Simulation summary

Q: What does GGA-PBE give for Sc4AlN5 [C2/m] (+2% biaxial strain in the (010) plane, other dimensions held)?
A: The strain energy is 12.87 meV per atom and the average in-plane normal stress (+ tensile, − compressive) is 9.254 GPa.

Task: estimate the r2SCAN meta-GGA result for HfSnGe4Si2O16 [Cm, monoclinic] (-3% biaxial strain in the (100) plane).
Answer: strain energy 31.98 meV per atom and average in-plane normal stress (+ tensile, − compressive) -17.38 GPa

Task: estimate the GFN1-xTB (tight binding) result for δ-titanium(III) nitride (+1.5% biaxial strain in the (001) plane, other dimensions held).
Answer: strain energy 7.666 meV per atom and average in-plane normal stress (+ tensile, − compressive) 7.444 GPa

Task: estimate the PET-MAD-S 1.6 (machine-learned potential) result for BST 50/50 (BaSrTi2O6) [Fm-3m, cubic] (+1% biaxial strain in the (111) plane).
Answer: strain energy 2.831 meV per atom and average in-plane normal stress (+ tensile, − compressive) 3.615 GPa